As2CaV2 [I4/mmm] by DFT (r2SCAN) => plasma energy 3.04 eV, rms band velocity at the Fermi level 3.44 ×10⁵ m/s, ρ_0λ product 20.7 ×10⁻¹⁶ Ω m², lowest free-carrier plasma energy 1.49 eV, Drude plasma energy (maximum over directions) 3.57 eV, product of resistivity and electron mean free path along the most favourable axis 15.6 ×10⁻¹⁶ Ω m²
Mo2S2Se4Ti [P3m1] by r2SCAN+rVV10 => zz component of the Ti electric-field-gradient tensor in its principal axis system -5.30 ×10²¹ V/m², quadrupole asymmetry parameter for titanium 0.00, magnitude of e²qQ/h at the Ti site 31.7 MHz, highest Ti NQR frequency 6.79 MHz
Bi2GaLa7N2 [I4/mmm] by r2SCAN+rVV10 => Fermi-level density of states 0.65 per eV per atom
Mg2Sb [I4/mmm] by DFT (r2SCAN) => zz component of the Sb electric-field-gradient tensor in its principal axis system -3.97 ×10²¹ V/m², quadrupole asymmetry parameter for antimony 0.00, magnitude of e²qQ/h at the Sb site 52.2 MHz, highest Sb NQR frequency 15.6 MHz